{"compound": "PtAl₂", "space_group": "Fm-3m", "system": "added C atom, kick-out configuration on an Pt site", "method": "PBEsol + defect scattering theory", "remark": "not checked against measurements; less reliable, as a host atom has left its site; another form has nearly the same energy", "specific residual resistivity (dilute limit) [μΩ cm per at.%]": 17.4}
{"compound": "amorphous In-Ga-Zn oxide (In:Ga:Zn = 3:1:1)", "system": "In atom (with a share of the trapped electrons; neighbours O at 2.17, 2.28, 2.36, 2.36 and 2.37 Å; nearest metal In at 2.85 Å; 2.47 Å from the defect) at interstitial H (charge -1; as a hydroxyl; nearest metals Zn at 2.3 Å, In at 2.5 Å, Zn at 2.5 Å, In at 2.7 Å and In at 3.0 Å)", "method": "LAK ΔSCF on r2SCAN geometries", "remark": "not checked against measurements; a learned potential made the glass; metals trap two of the electrons, and in HSE06 such forms are almost never as stable as charge +1; without the cell's charged background, about 0.2 eV higher per unit of positive charge", "In 3d core-level shift (CLS) from the mean In binding energy in the pristine film [eV]": 0.06}
{"compound": "HfO₂", "space_group": "Pca2₁", "system": "substitutional lanthanum on the hafnium site neighboring substitutional lanthanum on the hafnium site, charge -1, spin 1/2, about C1 symmetry, nucleus: O with 3 Hf at 2.13 to 2.23 Å and 1 O at 2.25 Å, with the most spin", "method": "r2SCAN on HSE06 geometries", "remark": "this charge is never the stable one; the defect's images may have set the spin's place; the electron may be partly the host's own; in a test radical the isotropic part was over 25% off the all-electron value", "isotropic ¹⁷O hyperfine constant A_iso [MHz]": -82.4, "anisotropic part b of the ¹⁷O hyperfine interaction (A∥ = a_iso + 2b) [MHz]": -79.5}
{"compound": "Si", "system": "carbon at an interstitial site neighboring germanium at a substitutional site, total spin moment of 1 μB in the +1 charge state and 0 μB in the 0 charge state", "method": "DD-r2SCAN", "(+1/0) defect level above the top of the valence band [eV]": 0.33, "(+1/0) defect level below the bottom of the conduction band [eV]": 0.82}
{"compound": "monoclinic ZrO₂", "system": "substitutional iridium on the zirconium site, total spin moment of 4 μB in the +3 charge state and 3 μB in the +2 charge state", "method": "r2SCAN meta-GGA", "remark": "the spin is unsure; one charge would lose its carrier to a band; the host itself traps this carrier about as well; this method missed its lab check", "(+3/+2) defect level above the top of the valence band [eV]": -0.31, "(+3/+2) defect level below the bottom of the conduction band [eV]": 4.46}
{"compound": "HfSiO4", "space_group": "I41/amd", "system": "Mn on Hf's site, charge -1, spin 2, about C2v symmetry, nucleus: O with 1 Si at 1.60 Å and 1 Hf at 2.01 Å, 2.58 Å from the atom with the most spin, mean of 2 alike", "method": "HSE06 hybrid DFT", "¹⁷O principal hyperfine coupling constant (smallest in magnitude) [MHz]": -2.00, "intermediate-magnitude principal value of the ¹⁷O hyperfine tensor [MHz]": -2.11, "¹⁷O HFC principal value A_ii (greatest in magnitude) [MHz]": -6.14, "core-polarisation term of the isotropic ¹⁷O HFCC [MHz]": 0.64}
{"compound": "Zn-segregated Ru(0001)/wz-AlN(000-1) coincidence interface, N-terminated", "system": "solute in place of Ru, 1.0 Å away from the interface plane, areal density one solute per 0.76 nm², 4:3 cell matching, rotation angle 30°, AlN in-plane strains of 0.5% and 0.5%", "method": "r2SCAN meta-GGA", "remark": "not checked against measurements; an idealized interface, with no sites tried inside the AlN", "segregation energy ΔE_seg from a bulk Ru substitutional site (negative if bound) [eV]": -0.58}
{"compound": "amorphous indium gallium oxide with an atomic In:Ga ratio of 2:1", "system": "22 O atoms (those within 4 Å of the defect) at an O vacancy with one H 4.4 Å away (charge +1; as H on metal; the missing O was bonded to 1 In and 2 Ga; the metals nearest to the vacant site are Ga at 2.1 Å, Ga at 2.5 Å, In at 2.7 Å, In at 3.1 Å and Ga at 3.2 Å)", "method": "r2SCAN meta-GGA", "remark": "not checked against measurements; a learned potential made the glass; without the cell's charged background, about 0.2 eV higher per unit of positive charge", "average defect-induced change in the initial-state O 1s binding energy of the same atoms [eV]": 0.17}
{"compound": "gaseous HfCl3(OMe)", "system": "name: trichloro(methoxo)hafnium", "method": "binary-encounter-Bethe (BEB) theory on G0W0 levels//ωB97X-D3(BJ)", "remark": "not checked against measurements", "total electron-impact ionization cross section at the peak [Å²]": 18.6, "electron energy at the ionization cross section maximum [eV]": 73}
{"compound": "cubic BN", "system": "substitutional copper on the boron site, charge +1, spin 3/2, about Td symmetry, nucleus: Cu with 4 N at 1.80 Å, part of the defect and with the most spin", "method": "PBEsol on HSE06 geometries", "spin density integrated over the atom's Voronoi cell [electrons]": 0.780}
{"compound": "In_As near the HfO₂/InAs(001) interface with In termination of the InAs", "system": "8.2 Å into the InAs from interface 1, the upper cation-terminated (001) face of InAs against HfO2, at a site bonded to 4 In, Fermi level at the VBM of InAs, against tetragonal In and grey As", "method": "HISS", "remark": "one site in one model; includes a wider rearrangement of the stack; a hybrid's energy for a metal is a doubtful reference; not checked against measurements", "defect formation energy in charge state +3 [eV]": 2.56}
{"compound": "single-layer SnSe with the SnS-type structure", "system": "at -2% biaxial strain, in a form that is relaxed from a start with the two planes slid opposite ways, and the metals close together between the chalcogens, on the polar form's lattice", "method": "DFT-LDA", "remark": "not checked against measurements; the gap closes, so it's sensitive to the k-mesh; it has no polar well", "ΔE vs. the polar structure [meV per 4-atom cell]": 317.38}
{"compound": "H/diamond(110)", "system": "reaction CH3(g) + H* → CH4(g) (abstraction by a radical) at a surface C atom, 1.07 nm² slab cell", "method": "transition-state theory on HSE06-D3(BJ)//r2SCAN+rVV10", "remark": "r2SCAN+rVV10 missed its lab check on barriers", "decadic logarithm of the rate per available site in 1/s, from the gas phase over the barrier, at 1 Torr and 700 °C": 2.5, "decadic logarithm of the rate per available site in 1/s, from the gas phase over the barrier, at 1 Torr and 900 °C": 2.8, "decadic logarithm of the rate per available site in 1/s, from the gas phase over the barrier, at 1 Torr and 1100 °C": 3.1}
{"compound": "gaseous MoCl3(NMe2)", "system": "name: trichloro(dimethylamido)molybdenum", "method": "binary-encounter-Bethe (BEB) theory on G0W0 levels//ωB97X-D3(BJ)", "remark": "not checked against measurements", "electron collisional ionisation rate coefficient in a Maxwellian plasma with kT_e = 2 eV [m³/s]": 6.9e-16, "electron collisional ionisation rate coefficient in a Maxwellian plasma with kT_e = 3 eV [m³/s]": 5.4e-15, "electron collisional ionisation rate coefficient in a Maxwellian plasma with kT_e = 5 eV [m³/s]": 3.4e-14, "electron collisional ionisation rate coefficient in a Maxwellian plasma with kT_e = 10 eV [m³/s]": 1.7e-13}
{"compound": "α-cristobalite SiO₂(101) surface with a single-silanol density of 4.9 nm⁻²", "system": "reaction O-SbCl2* + H → O-SbCl* + HCl (ligand's removal by a hydrogen atom; following O-H* + SbCl3 → O-SbCl2* + HCl; the grafted Sb is bonded to one O of the surface), 1.63 nm² slab cell", "method": "rev-vdW-DF2//r2SCAN+rVV10", "remark": "not checked against measurements", "ΔE_ads before reaction (negative if bound) [eV]": -0.10, "reaction energy from separated reactants to separated products [eV]": -0.75, "reaction energy at the most stable site found, from separated reactants to separated products [eV]": -0.90, "reaction energy from separated reactants to adsorbed products, before desorption [eV]": -1.13, "desorption energy of the gaseous product [eV]": 0.38}
{"compound": "V_Si near the a-SiO₂/a-InGaZnO₄ interface", "system": "within non-crystalline SiO₂, 1.8 Å from interface no. 1", "method": "HSE06 hybrid DFT", "remark": "one site in one model; one charge is only metastable; the defect moves or rebonds away from this site; includes a wider rearrangement of the stack; an unsure charge correction; this method missed its lab check", "(-2/-3) charge transition level above the VBM of amorphous InGaZnO₄ [eV]": 3.51}
{"compound": "near-interface Ga dangling bond backed by three N, Si₃N₄ on the polar faces of Al₀.₂₅Ga₀.₇₅N", "system": "0.6 Å into the Al0.25Ga0.75N from interface 1, the metal face, (0001), of Al0.25Ga0.75N against Si3N4, total charge 0, reaction: Ga-H → bare Ga + H on a nearby anion", "method": "RPBE", "remark": "one path at one site in one model; a route with other bond changes is lower; not checked against measurements", "forward activation energy [eV]": 2.46}
{"compound": "(111) facet of In₂O₃ in the bixbyite structure, hydroxylated to 3.4 bridging OH per nm²", "system": "Mo atom (in F5Mo; bonded to 5 F, and to O of the surface) of reacted MoF6 (split into F5MoO (with O from the slab, on In) and F (on In)), surface coverage 0.56 nm⁻²", "method": "r2SCAN ΔSCF on r2SCAN+rVV10 geometries", "remark": "not checked against measurements; other products may be lower; less sure for a transition metal in a compound", "Mo 3d5/2 XPS shift due to initial-state effects, relative to Mo with 6 bonded F neighbors in MoF₆ vapor [eV]": -2.88}
{"compound": "Re", "space_group": "P6₃/mmc", "system": "suspended (0001)-oriented film, 0.45 nm in thickness,, 2-monolayer film, J ∥ [1-100], 300 K", "method": "PBEsol + non-self-consistent spin-orbit coupling on rescaled r2SCAN geometries", "remark": "not checked against measurements", "ballistic conductance per width G/W at -0.2 eV relative to the Fermi level [G₀/nm]": 7.32, "ballistic conductance per width G/W at -0.1 eV relative to the Fermi level [G₀/nm]": 7.12, "ballistic conductance per width G/W at +0.1 eV relative to the Fermi level [G₀/nm]": 8.77, "ballistic conductance per width G/W at +0.2 eV relative to the Fermi level [G₀/nm]": 8.03}
{"compound": "Ge-Si bond-breaking step in wet etching of SiGe (modeled by the GeH₂(SiH₃)-SiH₃ cluster) by liquid water", "system": "neat H₂O, direct path not via an adduct, 2 added explicit H₂O", "method": "ωB97M-V/SMD//B3LYP-D4", "remark": "this method missed its lab check", "relative Gibbs energy of the pre-reactive complex (25 °C, separated reactants as zero) [kJ/mol]": 24.3, "ΔG‡ relative to separated reactants (Ge-O forming, Ge-Si breaking, H transfer, 25 °C) [kJ/mol]": 209.7, "Gibbs free energy of the product complex relative to the separated reactants at 25 °C [kJ/mol]": 30.3}
{"compound": "*CH₃OH → *CH₂OH + *H on C₆H₆*-precovered Mo(110), 1.7 C₆H₆* nm⁻²", "system": "simulation cell of 1.75 nm² in the surface plane", "method": "optB88-vdW//rev-vdW-DF2", "remark": "the same calculation in rev-vdW-DF2 missed its lab check on clean surfaces' barriers; any barrier to entering the layer is left out", "saddle-point energy with respect to the gaseous reactant [eV]": -0.05}
{"compound": "TiSi₂", "space_group": "Fddd", "system": "niobium diffusing interstitially, lattice parameters a < b < c", "method": "PBEsol on r2SCAN geometries", "remark": "not checked against measurements", "ΔE (true interstitial − most stable form, on a host atom's site) [eV]": 0.47}
{"compound": "α-Al₂O₃", "system": "substitutional carbon on the oxygen site, neutral charge state, spin moment 2 μ_B, defect density 1×10²⁰ cm⁻³, orientationally averaged", "method": "HSE06 (partly with r2SCAN force constants) + T-matrix and Boltzmann transport", "remark": "the same calculation in r2SCAN missed its lab check; leaves out scattering by the defect's spin or reorientation", "relative decrease in lattice thermal conductivity κ_L at 300 K [%]": 6.1, "extra thermal resistivity at T = 300 K [m K/kW]": 1.7}
{"compound": "free-standing α-Ga₂O₃ in the corundum structure (R-3c, (10-10) slab, thickness = 10 cation layers)", "system": "pristine surface, indexed using lattice parameters 5.0, 5.0 and 13.4 Å", "method": "r2SCAN+rVV10", "remark": "not checked against measurements", "cation layer 1 effective coordination number (layers numbered from the surface, mean of top and bottom)": 3.8, "cation layer 2 effective coordination number (layers numbered from the surface, mean of top and bottom)": 5.4, "cation layer 3 effective coordination number (layers numbered from the surface, mean of top and bottom)": 5.5, "cation layer 4 effective coordination number (layers numbered from the surface, mean of top and bottom)": 5.6, "cation layer 5 effective coordination number (layers numbered from the surface, mean of top and bottom)": 5.8}